With r2SCAN, we obtain for the recoil ejection of O from the surface of hydroxylated monoclinic HfO2(-111), with 2.3 terminal OH and 2.3 bridging OH per nm² (kick along the outward normal to the O atom, which has 3 O-Hf bonds to the surface and lies 1.75 Å below the highest atom, 1.31 nm² cell at 0 K) a mean length of its O–Hf bonds with the surface prior to the kick of 2.14 angstrom, a Bader charge on the kicked O atom before the kick of -1.31 e and an avg. Bader charge (bonded Hf neighbors, pre-kick) of 2.62 e.